Simulation summary

RhVO4 (I41md) by r2SCAN, of the electrons alone, at long wavelengths => RI 3.950, n_max − n_min 0.243
Ac2IrTl4In4 (P4/mmm) by DFT (r2SCAN) => formation energy from the elements -0.41 eV atom⁻¹
KAuSe2 (P4/mbm) by r2SCAN+rVV10 => wavenumber of the lowest optical phonon at the Γ point 24 1/cm, highest Γ-point phonon frequency including LO–TO splitting 242 1/cm
ScZrTi2Ni2 (Pmc21) by DFT (r2SCAN) => average volume per atom 16.8 Å3/atom
Lu7HfCu8Si8 (P-3m1) by DFT (r2SCAN) => density 8.67 g cm⁻³, energy relative to competing phases 18 meV atom⁻¹, atomization energy per atom 5.04 eV atom⁻¹, total DOS at the Fermi energy 0.50 per eV per atom
K2PdC6Sb2 (P-3m1) by r2SCAN+rVV10 => formation energy from the elements -0.21 eV atom⁻¹
LiBeF3 (R3c) by r2SCAN+rVV10 => average volume per atom 12.4 Å3/atom
B2 PdBe by r2SCAN+rVV10 => hyperbolic bandwidth 0.00 eV, chroma in the L*a*b* color space 9, L* 78, a* (+ red, − green) 4, CIELAB yellow-blue coordinate b* 8, lowest plasma energy Ep over electric-field directions 7.31 eV
SnI2Cl6 (P-1) by rev-vdW-DF2 => average volume per atom 31.1 Å3/atom
KPd2Se3 (P-3m1) by DFT (r2SCAN) => formation energy from the elements -0.69 eV atom⁻¹
NbNiB2 (Pnma) by PBEsol, at 300 K with vibrations => PBEsol volume at room temperature including vibrational effects 9.54 Å3/atom
NaSi5BO12 (P21) by DFT (r2SCAN) => high-frequency dielectric constant ε∞ 2.08
Ca2CdP2 (Cmc21) by DFT (r2SCAN) => ε∞ (r2SCAN) 8.32
Sn2As2Te5 (P-3m1) by r2SCAN+rVV10 => theoretical smallest valence-to-conduction band separation at the same k-point 0.19 eV
BaAcTe2 (P63/mmc) by DFT-PBEsol => formation energy from the elements -1.64 eV atom⁻¹
K2PdBr3F (Amm2) by hybrid DFT (HSE06) => theoretical smallest valence-to-conduction band separation at the same k-point 2.40 eV
EuSnBr4 (R-3m) by r2SCAN+rVV10 (remark: the magnetic order is undecided) => total magnetic moment per atom 1.17 Bohr magnetons per atom
TiMn2B4 (Immm) by phonons alone in PBEsol, with the spins held in order, at 300 K => phonon-limited electrical resistivity at room temperature 18.03 micro-ohm cm, electron MFP for e-ph scattering ℓe-ph(300 K) 8.6 nm
MoB3 (R-3m) by DFT (r2SCAN) => average volume per atom 9.1 Å3/atom
ZnHf(BO3)2 (R-3) by r2SCAN+rVV10 => density 6.16 g cm⁻³, energy relative to competing phases 40 meV atom⁻¹, atomization energy per atom 6.61 eV atom⁻¹
rock-salt SnP by r2SCAN with the coupling to phonons => r2SCAN Sommerfeld coefficient 2.24 mJ/(mol K²)
LiBH4 (Cc) by the Bethe-Salpeter equation for an X-ray absorption spectrum (on r2SCAN's bands) => BSE absorption cross-section at the first Li K-edge peak 12.46 Mb
Li5NdB16O28 (P1), compare: mixture by LDA against the same mixture => energy above the competing phase assemblage in the local-density approximation 42 meV atom⁻¹
ScRhH3 (Cmcm) by phonons alone in r2SCAN, at 300 K => electronic mean free path ℓ at room temperature calculated with r²SCAN 28.1 nm